Computed values

| formula | symmetry | method | remark | magnetic moment [μB/atom] |
|---|---|---|---|---|
| CuSnOF7 | Pc | r2SCAN+rVV10 | - | 0.0 |
| Nb5Co4Ge | C2/m | r2SCAN meta-GGA | the magnetic order is undecided | 0.3 |
| FeCrO<sub>3</sub> | C2/m | HSE06 hybrid DFT | - | 0.0 |
| BPF6 | Cm | r2SCAN+rVV10 | - | 0.0 |
| YMgAuO<sub>3</sub> | P3 | r2SCAN meta-GGA | - | 0.0 |
| Li<sub>5</sub>Ba<sub>4</sub>B<sub>30</sub> | P4/m | r2SCAN meta-GGA | the magnetic order is undecided | 0.0 |
| HfTiSe<sub>3</sub> | Pbcn | r2SCAN+rVV10 | - | 0.0 |
| Y2C3 | C2/m | r2SCAN meta-GGA | - | 0.0 |
| Ti<sub>2</sub>Au<sub>5</sub>As<sub>2</sub> | P2<sub>1</sub>/m | r2SCAN+rVV10 | - | 0.0 |
| MgB<sub>12</sub>H<sub>9</sub> | Cm | r2SCAN meta-GGA | - | 0.0 |
| NaMn<sub>4</sub>FeW<sub>2</sub>O<sub>12</sub> | P1 | r2SCAN+U | the magnetic order is undecided | 0.8 |
| Co<sub>2</sub>Mn<sub>3</sub>SiO<sub>10</sub>(OH)<sub>2</sub> | Pm | r2SCAN+rVV10 | - | 0.0 |
| Sr<sub>3</sub>WCr<sub>2</sub>MnCu<sub>2</sub> | P-3m1 | r2SCAN meta-GGA | - | 0.0 |
| Mg<sub>2</sub>Mn<sub>2</sub>GeSi | P4mm | r2SCAN meta-GGA | - | 0.0 |
| Sc2SeS2 | C2/c | r2SCAN+rVV10 | - | 0.0 |
| TiAl | Pmma | r2SCAN meta-GGA | - | 0.0 |